| compound | space group | system | method | remark | result |
|---|---|---|---|---|---|
| ZrTiV4Mo6 | C2/m | - | PET-OMat-S (machine-learned potential) | - | formation energy per atom -0.02 eV/atom |
| Zr2Se | P6_3/mmc | - | HSE06 | without LO-TO splitting | maximum zone-center phonon frequency (no LO-TO splitting) 252 cm^-1 |
| Mn2NiPt9 | P-3m1 | +1.6% (0001) biaxial strain | PBEsol | - | average DOS within approximately ±0.4 eV of the Fermi level 1.115 states/eV per atom; DOS spin polarization near EF 0.45 %; largest local spin magnetic moment μ_spin 3.761 μ_B; total energy per atom referenced to zero strain 9.909 meV/atom; avg. in-plane stress (+ = tension) 6.607 GPa |
| LaNiCuZn | R3m | - | PET-OMat-S (machine-learned potential) | without LO-TO splitting | maximum zone-center phonon frequency (no LO-TO splitting) 215 cm^-1 |
| KAg3TiSe4 | P-43m | - | PBEsol+SOC | - | compression modulus 36 GPa |
| CrSe2 | Pa-3 | - | r2SCAN+rVV10 | - | average DOS within approximately ±0.4 eV of the Fermi level 0.352 states/eV per atom; DOS spin polarization near EF 37.55 %; largest local spin magnetic moment μ_spin 2.806 μ_B |
| FeCr2S4 | C2/m | - | r2SCAN | - | lowest ω_opt(Γ) (< 0 if imaginary) 101.9 cm^-1 |
| NbRuBi | F-43m | - | OFR2 | - | hole effective mass (harmonic mean over directions) 0.655 m0 |
| CsKBe2Br6 | Cm | - | PBEsol | without LO-TO splitting | maximum zone-center phonon frequency (no LO-TO splitting) 543 cm^-1 |
| Ag3VTe4 | P-43m | -1% (110) biaxial strain | HISS | - | volume 34.1 A^3/atom |
| SrNi2P2 | I4/mmm | - | r2SCAN | - | formation energy per atom -0.87 eV/atom |
| LaAu5F8 | I-4m2 | - | PBEsol | - | effective mass of electrons 0.63 m0 |
| BeZnCd4Te6 | Cm | - | MS0 | - | volume 31.2 A^3/atom |
| KInSi | P-6m2 | - | PET-MAD-S 1.6 (machine-learned potential) | - | formation energy per atom -0.11 eV/atom |
| AuHg2BSe2S2 | Pmn2_1 | - | PBEsol | - | calculated density 7.934 g/cc; average nearest-neighbor distance ⟨dNN⟩ 2.171 Å; a-axis lattice constant 7.908 Å; unit-cell edge length b 6.605 Å; c lattice constant 6.660 Å; avg. NN distance at the Au site (4 neighbors) 2.627 Å |
| Ca2NiAuIn4 | Amm2 | - | HSE03 | - | average DOS within approximately ±0.4 eV of the Fermi level 0.335 states/eV per atom; modulus of rigidity (Hill average) 33.92 GPa; aggregate Young's modulus Y (VRH) 85.58 GPa; maximum zone-centre vibrational frequency of the computational cell 191.2 cm^-1; Poisson's ratio from the Hill-averaged bulk and shear moduli 0.261; isotropic aggregate VP 3.812 km s⁻¹ |